Formula, Symmetry, Case, Functional, Tensile surface stress averaged over directions [N/m]
(0001) SrRu₂O₈ surface, "R-3, #148", O termination above 3 O, DFT-r2SCAN, 0.4
(010) ZrPd₅ surface, "Cmmm, #65", 2 Pd termination above ZrPd, DFT-r2SCAN, 1.5
(001) Ba₃Al₂Sn₂ surface, "Immm, #71", Ba termination above Sn, DFT-r2SCAN, 0.7
(101) KPb₂Br₅ surface, "I4/mcm, #140", a half layer of Br termination above Br and Pb, r2SCAN+rVV10, 0.2